HSE06 hybrid DFT gives In₀.₅Al₀.₅P on In₀.₅Ga₀.₅P(001) with Cu incorporated interstitially at the interface (areal density 1.55 × 10¹⁴ cm⁻²) a ΔE_seg (In₀.₅Ga₀.₅P bulk → interface) of -0.07 eV, a ΔE_seg (In₀.₅Al₀.₅P bulk → interface) of 0.01 eV and a solute energy within In₀.₅Al₀.₅P referenced to that within In₀.₅Ga₀.₅P of -0.08 eV. r2SCAN meta-GGA predicts that Mg in place of Ga or In at the interface of In0.5Ga0.5P on GaAs(001) (1.56×10¹⁴ per cm²) has a ΔE_seg (GaAs bulk → interface) of -0.17 eV, a ΔE_seg (In₀.₅Ga₀.₅P bulk → interface) of -0.13 eV and a solute energy within In₀.₅Ga₀.₅P referenced to that within GaAs of -0.05 eV. r2SCAN meta-GGA predicts that Mg in place of Ga at the interface of Ag(110) on GaAs(110) (0.73×10¹⁴ per cm²) (remark: the reference site may not be converged; an idealized interface; this method failed its lab check on Si and Ge) has a ΔE_seg (GaAs bulk → interface) of -0.61 eV. r2SCAN meta-GGA gives In₀.₅Al₀.₅As on InP(001) with Cl incorporated interstitially at the interface (areal density 1.43 × 10¹⁴ cm⁻²) (remark: a nearly equal site gives another shift) a ΔE_seg (In₀.₅Al₀.₅As bulk → interface) of 0.09 eV and a band offset shift (In₀.₅Al₀.₅As − InP) of -0.06 eV.